We ran DFT-LDA on a 5-layer stack of WSe2 in AbA BcB CaC AbA BaB stacking (stacking order: bottom → top, anions: uppercase) (remark: not checked against measurements; the LDA lacks long-range dispersion) and found that its interlayer binding energy per unit area per interface is 12.70 meV/Å².

We ran r2SCAN+rVV10 on a 4-layer stack of BN in Ab Bc Ca Ac stacking (sites lettered from the bottom, anions in capitals) (remark: not checked against measurements) and found that its interlayer binding energy per unit area per interface is 21.16 meV/Å², its Δφ (electrostatic potential in vacuum, above minus below) is 243.5 mV and its vertical 2D polarization (up is positive) is 2.156 pC/m.

When a stack of two antiparallel PtSe2 monolayers slipping from the AbC AcB to the AbC BaC stacking sequence (stacking order: bottom → top, anions: uppercase) is calculated with DFT-LDA (remark: not checked against measurements; the LDA lacks long-range dispersion), the binding energy between the layers is 17.14 meV/Å².

When a bilayer of α-In2Se3 (fourfold side down) on α-In2Se3 (fourfold side up) sliding from AcBbA BaAcB to AcBbA CbBaC stacking (stacking order: bottom → top, anions: uppercase) is calculated with rev-vdW-DF2 (remark: not checked against measurements; sensitive to the choice of valence shells), the interlayer binding energy (in AcBbA CbBaC stacking) is 16.12 meV/Å² and the peak interlayer shear stress (out of AcBbA CbBaC stacking) is 378 MPa.

We ran DFT-LDA on a 3-layer stack of WSi2N4 in AbBcBbA BcCaCcB AbBcBbA stacking (sites lettered from the bottom, anions in capitals) (remark: not checked against measurements; the LDA lacks long-range dispersion) and found that its interlayer binding energy per unit area per interface is 9.75 meV/Å².

We ran rev-vdW-DF2 on a stack of two antiparallel SnSe2 monolayers slipping from the AbC AcB to the AbC BaC stacking sequence (stacking order: bottom → top, anions: uppercase) (remark: not checked against measurements; sensitive to the choice of valence shells) and found that its binding energy between the layers is 18.76 meV/Å², its sliding energy barrier is 25.88 meV per unit cell, its sliding energy barrier per unit area is 2.028 meV/Å² and its τ_max for interlayer sliding is 461 MPa.

When an antiparallel bilayer of GaSe sliding from AbbA BaaB to AbbA CbbC stacking (stacking order: bottom → top, anions: uppercase) is calculated with DFT-LDA (remark: not checked against measurements; the LDA lacks long-range dispersion), the interlayer binding energy (in AbbA BaaB stacking) is 8.82 meV/Å².

When a vertical stack of monolayer MoS2 (top) and polar monolayer α-In2Se3 (bottom) (√7×√7 on 2×2 cells, rotated by 19°, the polar layer strained to fit, the polar layer's dipole away from MoS2, which lies on its sixfold side) is calculated with rev-vdW-DF2 (remark: not checked against measurements), the binding energy between the layers is 16.07 meV/Å², the interlayer separation measured between the facing planes of atoms is 3.210 Å and the change in electrostatic potential from the vacuum below to the vacuum above is -1.004 V.

We ran optB86b-vdW on a bilayer of H-MoSTe (Te-Mo-S from the bottom) on WSe2 sliding from AbA BcB to AbA CaC stacking (stacking notation starts at the bottom, capitals mark anions, common in-plane lattice imposed on the layers) (remark: not checked against measurements; sensitive to the choice of valence shells) and found that its interlayer E_b (AbA CaC) is 25.04 meV/Å², its activation barrier E_a for lateral sliding from the AbA CaC stacking order is 18.43 meV per unit cell, its sliding energy barrier per unit area from AbA CaC stacking is 1.934 meV/Å², its sliding barrier (out of AbA BcB stacking) is 12.13 meV per unit cell and its maximum interlayer shear traction on sliding away from AbA CaC stacking is 487 MPa.

We ran r2SCAN+rVV10 on few-layer MoSe2 (N = 3) with AbA CaC AcA stacking order (stacking order: bottom → top, anions: uppercase) (remark: not checked against measurements) and found that its interlayer binding energy per unit area per interface is 21.76 meV/Å², its Δφ (electrostatic potential in vacuum, above minus below) is 49.4 mV and its vertical 2D polarization (up is positive) is 0.437 pC/m.

When a 5-layer stack of MoS2 in AbA CaC AbA BcB CbC stacking (stacking order: bottom → top, anions: uppercase) is calculated with r2SCAN+rVV10 (remark: not checked against measurements), the interlayer binding energy per unit area per interface is 22.19 meV/Å², the Δφ (electrostatic potential in vacuum, above minus below) is -57.7 mV and the vertical 2D polarization (up is positive) is -0.511 pC/m.

When 1L-BN on polar 1L-CuInP2Se6 (cells: √7×√7 on 1×1, rotation: 19°, strained to fit: polar layer, its dipole: away from BN, its contact side: without Cu) is calculated with r2SCAN+rVV10 (remark: not checked against measurements), the binding energy between the layers is 14.25 meV/Å², the interlayer separation measured between the facing planes of atoms is 3.470 Å, the change in electrostatic potential from the vacuum below to the vacuum above is -0.239 V and the transferred electron density Δn from the polar layer to BN is -5.16 ×10¹² cm⁻².

When a stack of MoSe2, WSe2 and WSe2 (bottom to top) in AbA CaC AbA stacking (sites lettered from the bottom, anions in capitals, strained to a common lattice) is calculated with DFT-LDA (remark: not checked against measurements; the LDA lacks long-range dispersion), the interlayer binding energy per unit area per interface is 12.60 meV/Å².

We ran DFT-LDA on bilayer H-MoTe2 at 0° twist with one layer sliding from the AbA BcB to the AbA CaC configuration (anion sites in capitals, lowest plane first, at a biaxial strain of +2%) (remark: not checked against measurements; the LDA lacks long-range dispersion) and found that its binding energy between the layers is 14.28 meV/Å².

We ran r2SCAN+rVV10 on the SnS2 monolayer supported on a polar α-In2Se3-like Ga2S3 monolayer (1×1/1×1 stack, matching strain applied to the polar layer, its 6-fold side facing SnS2 and its polarization P pointing away) (remark: not checked against measurements) and found that its binding energy between the layers is 16.07 meV/Å², its interlayer separation measured between the facing planes of atoms is 3.070 Å, its change in electrostatic potential from the vacuum below to the vacuum above is -1.535 V and its transferred electron density Δn from the polar layer to SnS2 is 0.17 ×10¹² cm⁻².

When a vertical stack of monolayer PtS2 (top) and polar monolayer α-In2Se3 (bottom) (2×2 top layer, 30° interlayer rotation, √3×√3 polar bottom layer strained to fit, its intrinsic dipole pointing away from PtS2 above its sixfold side) is calculated with r2SCAN+rVV10 (remark: not checked against measurements), the binding energy between the layers is 13.60 meV/Å², the interlayer separation measured between the facing planes of atoms is 3.340 Å, the change in electrostatic potential from the vacuum below to the vacuum above is -1.372 V and the transferred electron density Δn from the polar layer to PtS2 is 1.29 ×10¹² cm⁻².